an isolated pair of neutral Ar and Os atoms, lowest electronic state found, positive if the Os end is positive
functional: scalar-relativistic r2SCAN
dipole moment at a separation of 0.3 Å: -3.99 D
dipole moment at a separation of 0.35 Å: -2.56 D
dipole moment at a separation of 0.4 Å: -2.10 D
dipole moment at a separation of 0.45 Å: -2.05 D
dipole moment at a separation of 0.5 Å: -1.88 D
dipole moment at a separation of 0.6 Å: -0.94 D

gaseous GeMe3(SMe)
functional: PBE0-D3(BJ)
permanent electric dipole moment: 1.94 D
highest occupied molecular orbital (HOMO) energy: -6.36 eV
calculated ε<sub>LUMO</sub> − ε<sub>HOMO</sub>: 6.03 eV
ZPVE: 391.4 kJ mol⁻¹
standard entropy S° at 298 K: 436 J/(mol K)
ω of the strongest IR band (harmonic): 842 1/cm